A15 Mo3Al: theory against experiment

### Density
| source | value | notes |
|---|---|---|
| GGA-PBE | 8.54 g/cm³ | calculated |
| r²SCAN | 8.64 g/cm³ | calculated |
| LDA | 8.901 g/cm³ | calculated |
| GGA-PBEsol | 8.777 g/cm³ | calculated |
| measured | 8.619 g/cm³ | X-ray |
| measured | 8.2 g/cm³ | - |